Computed values

RaIn4Se7 (Pc), temperature: 150; Boltzmann equation in r2SCAN; mean lattice thermal conductivity at 150 K by the Boltzmann equation in r2SCAN 0.40 W/(m K); lattice thermal conductivity in its worst direction at 150 K by the Boltzmann equation in r2SCAN 0.32 W/(m K); ratio of the best direction's lattice thermal conductivity to the worst's at 150 K by the Boltzmann equation in r2SCAN 1.52; mean width of the phonons, as a share of their frequency, at 150 K by the Boltzmann equation in r2SCAN 2.41 %; share of the lattice thermal conductivity that is tunnelling between modes at 150 K by the Boltzmann equation in r2SCAN 23.22 %